SiPO₃N [R3] by r²SCAN → magnetic moment 0.00 μB/atom
LiNi₃Si [R3m] by r²SCAN → magnetic moment 0.00 μB/atom
K₂CrSe₂ [Ibam] by r²SCAN+rVV10 → magnetic moment 0.00 μB/atom
Co₂U₅Ge₂N₈ [I4/mmm] by GGA-PBE → magnetic moment 0.17 μB/atom
β-Cu2HgI4 [I-42m] by HSE06+D3 → magnetic moment 0.00 μB/atom
YZnInS4 [Imma] by r²SCAN+rVV10 → magnetic moment 0.00 μB/atom
CeOBr₂ [P6₃/mmc] by r²SCAN+rVV10 → magnetic moment 0.00 μB/atom
Ca₃PdBr₄ [P-3m1] by optB86b-vdW → magnetic moment 0.00 μB/atom
CrV₂F₆ [P2₁/c] by r²SCAN+U+rVV10 → magnetic moment 0.00 μB/atom
SrNiIrSb₂ [P4/nmm] by r²SCAN → magnetic moment 0.00 μB/atom
ZnRhIO6 [P312] by r²SCAN → magnetic moment 0.00 μB/atom
La2Th5O13 [R-3m] by r²SCAN → magnetic moment 0.00 μB/atom
EuRhB [P4/nmm] by r²SCAN → magnetic moment 0.00 μB/atom
MnInAs [P4/nmm] by r²SCAN → magnetic moment 0.00 μB/atom
Rb₂Tl₂Al₃F₁₃ [P2/m] by r²SCAN+rVV10 → magnetic moment 0.00 μB/atom
MgGeF6 [Pna21] by r²SCAN → magnetic moment 0.00 μB/atom
Ba₂P [Fd-3m] by r²SCAN+rVV10 → magnetic moment 0.00 μB/atom
Y₂Ni₂In [Immm] by r²SCAN → magnetic moment 0.00 μB/atom
Cs₂TlMnCl₆ [R-3m] by PBE+U → magnetic moment 0.00 μB/atom
Th₂Ti₄H₁₃ [R3] by r²SCAN → magnetic moment 0.00 μB/atom
Y₂CoGe₆ [Amm2] by r²SCAN → magnetic moment 0.00 μB/atom
Cs₂AuP [Cmcm] by r²SCAN+rVV10 → magnetic moment 0.00 μB/atom
ScWIr₂B₂ [P-62m] by r²SCAN → magnetic moment 0.00 μB/atom
rhombohedral Ba₂BiTaO₆ by r²SCAN+rVV10 → magnetic moment 0.00 μB/atom
K₂TlCl₃ [Immm] by r²SCAN+rVV10 → magnetic moment 0.00 μB/atom
LuMnC [P4₂/mmc] by GGA-PBE → magnetic moment 0.00 μB/atom
LuMn₆Ge₆ [P6/mmm] by GGA-PBE → magnetic moment 0.00 μB/atom
TlNiCl3 [P63/mmc] by r²SCAN+U+rVV10 → magnetic moment 0.00 μB/atom
Sm3FeO6 [Cmc21] by r²SCAN+U (remark: 4f moments left out) → magnetic moment 0.50 μB/atom
Bi₂Th₃O₇Se₂ [P-3m1] by r²SCAN+rVV10 → magnetic moment 0.00 μB/atom
LiAgBa₂O₄ [P4/mmm] by r²SCAN+rVV10 → magnetic moment 0.00 μB/atom
V3Ge2Si4 [I4/mmm] by r²SCAN → magnetic moment 0.00 μB/atom